Simulation summary

lanthanum nickel germanide La2Ni3Ge in P-6m2, #187; LDA; density of states N(E) averaged over approximately E_F ± 0.2 eV: 0.641 states/eV per atom
LiCo2Si in Fm-3m; SCAN; density of states N(E) averaged over approximately E_F ± 0.2 eV: 0.342 states/eV per atom; mean magnitude of the group velocity on the Fermi surface: 6.033 10⁵ m/s
Cu2SnSb in R3m, on the lattice of Au2SnSb; HISS (remark: doubtful: a control may not isolate what it is meant to, or may not be quite as described); density of states N(E) averaged over approximately E_F ± 0.2 eV: 0.348 states/eV per atom; mean magnitude of the group velocity on the Fermi surface: 8.101 10⁵ m/s
GaTa4SiN2 in P-6m2, #187; LDA; density of states N(E) averaged over approximately E_F ± 0.2 eV: 0.385 states/eV per atom